Calculated properties

- SnZn₂SiP₄ [No. 5]: HSE06 hybrid DFT hole mass (harmonic mean over directions) 0.266 m_e, energy of mixing from ZnSnP2 and ZnSiP2 in the I-42d structure 8.489 meV/atom
- Al3BAs2P2 [Cm]: mBJ hole mass (harmonic mean over directions) 0.346 m_e
- BaYLiSe3 [P21/m]: DFT (PBEsol) (remark: doubtful) hole mass (harmonic mean over directions) 0.804 m_e
- SrPb₂BaO₄ [No. 65]: r2SCAN meta-GGA (remark: doubtful) hole mass (harmonic mean over directions) 0.180 m_e
- Li₄Cs₄Se₃S [No. 8]: DFT (PBEsol) (remark: doubtful: it relaxed to a cell whose proportions differ from the given one's by over 8%) hole mass (harmonic mean over directions) 1.195 m_e, energy of mixing from CsLiSe and CsLiS in the Cmcm structure 0.947 meV/atom
- Sn₂GeSiO₈ [No. 10]: r2SCAN meta-GGA hole mass (harmonic mean over directions) 1.415 m_e
- ScGaY₄N₆ [No. 12]: BEEF-vdW hole mass (harmonic mean over directions) 0.425 m_e
- Mn2Ti3O8 [C2/m]: r2SCAN meta-GGA (remark: not the ground state) hole mass (harmonic mean over directions) 2.492 m_e, largest spin moment on one atom 4.504 μB
- ordered Li₂S₀.₅Se₀.₅ [No. 123]: DFT (PBEsol) hole mass (harmonic mean over directions) 0.666 m_e, shear modulus (Hill average) 29.40 GPa, Young's modulus (Hill average) 70.42 GPa, elastic constant C11 78.68 GPa, elastic constant C12 17.24 GPa
- HfMoO4 [I41/amd]: HISS hole mass (harmonic mean over directions) 1.820 m_e, largest spin moment on one atom 1.479 μB
- LiAuAgPO₄ [No. 82]: vdW-DF3-opt1 (remark: doubtful: the gap is so narrow that the bands may be inverted) hole mass (harmonic mean over directions) 3.253 m_e
- PbMg₂F₆ [No. 162]: DFT (PBEsol) (remark: doubtful) hole mass (harmonic mean over directions) 1.202 m_e